First-principles data

| Compound | Symmetry | Theory | Result |
|---|---|---|---|
| NdCrO3 | Pnma | r2SCAN linear response, mean field | linear-response MFA antiferromagnetic transition temperature T_N 243 K |
| MnAl2Te4 | P-42m, no. 111 | r2SCAN+rVV10 | mass density 4.69 g/cm^3; energy relative to competing phases 10 meV/atom; cohesive energy E_c 3.53 eV/atom |
| RbCd2Tl2 | I4/mmm, no. 139 | r2SCAN | mass density 7.39 g/cm^3; energy relative to competing phases 60 meV/atom; cohesive energy E_c 1.48 eV/atom; Fermi-level density of states 0.50 per eV per atom |
| Na6LiSe3Cl | P6_3mc, no. 186 | r2SCAN+rVV10 | mass density 2.69 g/cm^3; cohesive energy E_c 3.00 eV/atom |
| potassium hexabromoplatinate | R-3, no. 148 | HSE06 | computed energy band gap 2.2 eV |
| AgAuP3 | C2/m, no. 12 | r2SCAN | formation energy -0.1 eV/atom |
| alpha-NaVO3 | C2/c | r2SCAN+rVV10 | shear modulus of elasticity 21 GPa; Young's modulus (Y) 53 GPa |
| Lu3MgN | Pm-3m, no. 221 | r2SCAN | mass density 8.86 g/cm^3; cohesive energy E_c 4.71 eV/atom; Fermi-level density of states 0.70 per eV per atom |
| double perovskite Ca2TiSiO6 | - | r2SCAN+U | mass density 4.10 g/cm^3; energy relative to competing phases 87 meV/atom |
| RhPb | P6_3/mmc, no. 194 | r2SCAN | shear modulus of elasticity 41 GPa; Young's modulus (Y) 110 GPa |
| MgFeO3 | R3, no. 146 | r2SCAN+U | computed energy band gap 0.8 eV |
| KCu2I3 | Cmc21 | r2SCAN+rVV10 | cell volume per atom 34 A^3/atom |